First-principles data

Q: What does r²SCAN+rVV10 give for monoclinic LaPtAu₂ in C2/c, no. 15?
A: The heat of formation is -0.82 eV per atom.

Q: What does LDA give for monoclinic Ti₆C₅ in C2/m, no. 12?
A: The heat of formation is -0.94 eV per atom.

Q: What does r²SCAN+rVV10 give for In7SbSe20 in Cm?
A: The heat of formation is -0.37 eV per atom.

Task: estimate the r2SCAN result for GdNi2Al in Pmma.
Answer: heat of formation -0.49 eV per atom

Task: estimate the r2SCAN result for rhombohedral Co₂Rh₃ in R-3m, no. 166.
Answer: heat of formation 0.04 eV per atom

Q: What does r2SCAN give for monoclinic Hf₄Co₂In₅ in P2/m, no. 10?
A: The heat of formation is -0.34 eV per atom.

Task: estimate the r2SCAN result for orthorhombic Ca₃Au₂Bi₂ in Cmmm, no. 65.
Answer: heat of formation -0.86 eV per atom

In the lab, SrS (Fm-3m) shows a formation enthalpy of -468.6 kJ/mol, or -2.428 eV/atom.
Q: What does HSE06 give for rocksalt strontium sulfide in Fm-3m, no. 225?
A: The heat of formation is -2.33 eV per atom.

Task: estimate the r2SCAN result for BaMgO2 in Pnma.
Answer: heat of formation -2.77 eV per atom

Q: What does r2SCAN give for tetragonal Nb₃Te₂ in I4/mmm, no. 139?
A: The heat of formation is -0.41 eV per atom.

Q: What does r2SCAN give for quadruple perovskite TmCu₃Mn₄O₁₂?
A: The heat of formation is -1.93 eV per atom.

Task: estimate the r²SCAN+rVV10 result for tetragonal Hg₆Cd in P4/mmm, no. 123.
Answer: heat of formation 0.04 eV per atom